Simulation summary

r²SCAN gives Mg2 Pt1 Y1 [No. 63] a volumetric mass density of 6.34 g cm⁻³, a decomposition energy ΔEd (compound minus competing phases) of 9 meV atom⁻¹, a cohesive energy of 4.06 eV atom⁻¹ and a density of states at the Fermi level of 0.52 per eV per atom.
r²SCAN gives In2 O7 V2 [No. 227] a volumetric mass density of 6.19 g cm⁻³, a decomposition energy ΔEd (compound minus competing phases) of 87 meV atom⁻¹ and a cohesive energy of 5.29 eV atom⁻¹.
r²SCAN predicts that the Ni1 Pb3 Tb5 (101̄1) surface [No. 193] (spin-unpolarized) has a specific surface energy of 1.12 J m⁻².
learned potential, on a structure that it relaxed and DFT didn't gives the (110) surface of HfZrRu2 [Fm-3m] an adsorption energy of CO predicted by a machine-learned interatomic potential on its own optimized structure, with no DFT optimization of -2.05 eV.